Calculated properties

ilmenite-type ZnSiO₃ by r²SCAN => crystallographic density D_x 5.24 g/cm³, decomposition energy (negative if stable) 115 meV atom⁻¹, energy of cohesion 5.31 eV per atom; vs observed: density = 5.253 g/cm³ (ilmenite, X-ray density, powder X-ray diffraction)
Ti3WC4 (R-3m) by r²SCAN => crystallographic density D_x 7.67 g/cm³, decomposition energy (negative if stable) 57 meV atom⁻¹, energy of cohesion 7.31 eV per atom, density of states at the Fermi level 0.23 per eV per atom
K₂ZrO₃ (Pnma) by r²SCAN => crystallographic density D_x 3.38 g/cm³, decomposition energy (negative if stable) -27 meV atom⁻¹, energy of cohesion 5.34 eV per atom; vs observed: density = 3.3 g/cm³ (single crystal, X-ray density, X-ray diffraction)
CdSnSbAs (Cc) by r2SCAN+rVV10 => crystallographic density D_x 5.72 g/cm³, decomposition energy (negative if stable) 9 meV atom⁻¹, energy of cohesion 2.77 eV per atom, density of states at the Fermi level 0.00 per eV per atom